Calculated properties

Q: What does rev-vdW-DF2//r2SCAN+rVV10 give for AsH$_3$ on the AlN(0001) surface with 3/4 ML NH$_2$ and 1/4 ML NH$_3$ on the top Al atoms (coverage 1.00 per nm², intact) (remark: not checked against measurements; the slab has an unscreened polarization field)?
A: The ΔE$_{ads}$ (negative means binding) is -0.20 eV.

Q: What does RPBE//r2SCAN+rVV10 give for the etch step (*O)3SiF + HF(g) + H2O(g) → (*O)2SiF2 + *OH + H2O(g) (HF breaking the Si-O back bond, with H2O as the proton's relay) on SiO$_2$ (amorphous, free surface OH: 1.4 nm⁻²) (at the Si that starts bonded to F at 1.58, O at 1.62, O at 1.64 and O at 1.66 Å, whose 1.66 Å bond breaks, 1.45 nm² cell) (remark: not checked against measurements; one patch of a glass that a learned potential made; one site of one small amorphous model; the surface is metastable, as it has a lower form)?
A: The ΔE$_{rxn}$ (separated reactants → separated products, best site found) is -1.38 eV and the ΔE$_{rxn}$ from isolated reactants to adsorbed products (before desorption) is -1.36 eV.

Q: What does HSE06 on r2SCAN+rVV10 geometries give for Y in place of Hf paired with a vacancy of O at the 180° domain wall on (100) in polar orthorhombic (Pca21) HfO2 (with the tetragonal pattern reversed and the polar layers in register, charge +1, defect at (0, 0, 0) and (0.25, -0.25, 0.25) of the non-polar parent's cell, 3-fold O site, one defect per 51 Å² of wall) (remark: not checked against measurements; the defect changes its form as the wall passes; uncorrected for its images' field, which can attract the wall)?
A: The magnitude of ΔE between the domains on either side of the wall is 0.018 eV.

Q: What does r2SCAN-D4/SMD//B3LYP-D4 give for the aqueous cleavage of the Si-O bond of SiF3-OSiH3 (a cluster model of SiO2) by OH⁻ with N(CH3)4⁺ (3 further explicit waters, etchant at 1 mol/L, its parts already together, associative path) (remark: this method missed its lab check; no saddle was found, so a constrained structure stands in for it; in ωB97M-V/SMD it lies below a neighboring minimum, so is no barrier from that side)?
A: The Gibbs free energy of the first transition state (Si-O bond formation and H transfer) relative to the separated reactants at 25 °C is 25.4 kJ/mol.

Task: estimate the r2SCAN meta-GGA result for cubic gold (Au) (#225) (in shear on (001) along [100], other stresses relaxed) (remark: so low a stress is rough, and there may be a later peak).
Answer: τ$_{true}$ at shear strain γ = 1.4% 0.34 GPa, τ$_{true}$ at shear strain γ = 3.5% 0.77 GPa, τ$_{true}$ at shear strain γ = 4.4% 0.87 GPa, τ$_{true}$ at shear strain γ = 5.2% 0.93 GPa, τ$_{true}$ at shear strain γ = 5.9% 0.95 GPa and τ$_{true}$ at shear strain γ = 6.5% 0.94 GPa

Q: What does DD-RSH-CAM give for P on B's site in h-BN (P63/mmc) (remark: a further charge may be stable)?
A: The most positive thermodynamically stable charge state is 2 e and the lower limit of the stable charge states is 0.00 e.

Q: What does ωB97M-V//ωB97X-D3(BJ) give for gaseous CuH(hfac) (name: (hexafluoroacetylacetonato)hydridocopper) (remark: not checked against measurements; the double hybrid and the other functionals disagree)?
A: The vertical EA is 2.39 eV, the adiabatic electron affinity E$_{ea}$ is 2.91 eV and the vertical detachment energy of the anion is 3.54 eV.

Q: What does r2SCAN on HSE06 geometries give for interstitial N (N$_\text{i}$) in 4H-carborundum (4H polytype, charge 0, spin 1/2, about Cs symmetry, nucleus: Si with 1 N at 1.71 Å and 3 C at 1.84 to 1.91 Å, 2.52 Å from the atom with the most spin, mean of 2 alike) (remark: the isotropic part lacks core polarization)?
A: The isotropic ²⁹Si hyperfine parameter A$_{iso}$ is -79.1 MHz and the anisotropic ²⁹Si hyperfine constant b (A∥ = a + 2b) is -4.40 MHz.

Task: estimate the RPBE result for RhAl (Pm-3m) (in shear on (112) along [-1-11], other stresses relaxed).
Answer: τ$_{true}$ at shear strain γ = 42% 11.5 GPa

Task: estimate the r2SCAN+rVV10 result for the reaction Hf(OiPr)4 → C12H27HfO4* + H* (by C-H scission; Hf(OiPr)4 = tetraisopropoxohafnium) at a full inhibitor layer of (dimethylamino)trimethylsilane (bound by SiMe3(NMe2) → SiC5H14N* + ½ H2; 2.0 per nm²) on clean tungsten (110) surface (1.48 nm² cell) (remark: not checked against measurements; the inhibitors move aside, over an unknown barrier).
Answer: reaction energy from the separated reactants to the adsorbed products -0.39 eV

Task: estimate the r2SCAN meta-GGA result for MnP-type platinum monosilicide (remark: not checked against measurements; the phonons aren't converged; the lattice has imaginary phonons at 295 K in one or more functionals).
Answer: resistivity–mean free path product for transport along a, constant-λ approximation 15.3 ×10⁻¹⁶ Ω m², resistivity–mean free path product for transport along b, constant-λ approximation 17.2 ×10⁻¹⁶ Ω m², ρλ along the c axis at constant λ 18.7 ×10⁻¹⁶ Ω m² and ρλ averaged over directions at constant λ 16.9 ×10⁻¹⁶ Ω m²

Q: What does r2SCAN meta-GGA give for aluminum–vanadium divacancy in tetragonal vanadium trialuminide (Al$_3$V) (#139) (D022 structure) (remark: this method missed its lab check on diffusion in compounds; a lower path may exist; uses lower magnetic states in which it wasn't relaxed)?
A: The basal-plane migration energy is 1.98 eV, the E$_a$ for diffusion in the a–b plane, formation energy included, stoichiometric material at 300 °C is 5.00 eV, the E$_m$ along c is 2.77 eV, the activation energy for diffusion along c (formation + migration), stoichiometric crystal at 300 °C is 5.79 eV and the E$_m$ (∥ c) from the lowest metastable minimum on the path is 2.60 eV.

Task: estimate the rev-vdW-DF2 result for an adlayer of CH on Al-terminated γ-TiAl(110) (1.37 nm² cell).
Answer: work function at a coverage of 0.7 per nm² 4.18 eV, average Bader charge per adsorbate at a coverage of 0.7 nm⁻² -1.84 e, work function at a coverage of 2.2 per nm² 3.98 eV, average Bader charge per adsorbate at a coverage of 2.2 nm⁻² -1.85 e, work function at a coverage of 4.4 per nm² 3.66 eV and average Bader charge per adsorbate at a coverage of 4.4 nm⁻² -1.80 e

Q: What does ωB97M-V//ωB97X-D3(BJ) give for Br⁺ elimination from HfClBr$_2$⁺ in vacuum to yield HfClBr (remark: not checked against measurements; spin-contaminated)?
A: The ΔE$_{diss}$(0 K) is 8.31 eV.

Task: estimate the RPBE//r2SCAN+rVV10 result for the reaction O-H* + WF6 → O-WF5* + HF (first ligand exchange) on hydroxylated ($\bar{1}$11) surface of monoclinic HfO$_2$, bearing 2.3 terminal and 2.3 bridging OH groups per square nanometre (1.31 nm² cell) (remark: not checked against measurements; includes a rearrangement after desorption; other bonds change too).
Answer: E$_{des}$ of the gaseous product -0.50 eV

Q: What does r2SCAN+rVV10 give for a C atom (bonded to 3 F and C; C-F 1.33 to 1.34 Å, C-C 1.55 Å) of intact adsorbed hexafluoroacetylacetone (enol) on InGaZnO$_4$ (amorphous, bare surface) (coverage 0.86 per nm²) (remark: one small patch, and a learned potential made the glass; at best metastable, as a reacted form is lower; a bond of the surface opens)?
A: The height along the surface normal, measured from the adsorbate-free slab's topmost heavy atom is 1.8 Å.